DFT results

Q: What does MS1 give for hexagonal Fe₂GaC in P6₃/mmc (remark: not the ground state)?
A: The average DOS within approximately ±0.2 eV of the Fermi level is 0.601 states/eV per atom, the spin polarization ratio near the Fermi energy is -61.91 % and the largest on-site spin moment is 1.451 μB.

Q: What does MS-B86bl give for tetragonal PbZnSe₂ in P4/mmm?
A: The formation energy per atom is -0.2 eV per atom.